Computed values

According to r2SCAN+U, LiFeO2 (lithium iron dioxide) (P-4n2, No. 118) has a volume of 8.9 Å³/atom.